Q: What does hybrid DFT (HSE06) give for Ga on Si's site in amorphous Si4O5N2 (mean over sites) (remark: this method missed its lab check in oxides; a learned potential made the glass; HSE06 spreads holes too much in silica; only 3 of 6 sites gave a value)?
A: The vertical defect level above Ev, charge state -2 to -1 is 3.41 eV and the E_CBM − ε_vert(-2→-1) is 2.21 eV.